Computed values

1. gaseous Mo(NtBu)(NH2)⁺, cation of: amido(tert-butylimido)molybdenum: ωB97M-V//ωB97X-D3(BJ) ground-state multiplicity 3
2. atomic H adsorbed on AlN(10-10), with one F on each top Al and one H on each top N, adsorbate surface density 1.08 × 10¹⁸ m⁻²: r2SCAN+rVV10 (remark: not checked against measurements) energy of adsorption, negative when adsorption is favorable -0.11 eV, adsorption energy referenced to half a gas-phase H2 molecule 2.23 eV
3. a-HfO2 with an OH site density of 6.7 sites/nm², methylsilane adsorbed, surface cell area 1.19 nm², p = 10 Pa: transition-state theory on rev-vdW-DF2//r2SCAN+rVV10 (remark: not checked against measurements; one patch of a glass that a learned potential made) log10(θ) at adsorption-desorption equilibrium for the intact molecule, 250 °C, reactions ignored -7.4
4. a-InGaZnO4 obtained at a quenching rate of 270 K ps⁻¹, In atom (with a share of the trapped electrons; neighbours O at 2.10, 2.24, 2.26 and 2.38 Å; nearest metal In at 2.95 Å; 2.73 Å from the defect) at an O vacancy holding one H (charge -1; as H on metal; the missing O was bonded to 2 In and 1 Ga; nearest metals Ga at 1.6 Å, In at 2.1 Å, In at 2.7 Å, Ga at 3.5 Å and Ga at 3.6 Å): DFT-r2SCAN (remark: such values missed their lab check, which had only other elements; a learned potential made the glass; it may ionize in a larger cell; metals trap two of the electrons, and in HSE06 such forms are almost never as stable as charge +1) ¹¹⁵In C_Q -179 MHz, quadrupolar asymmetry 0.56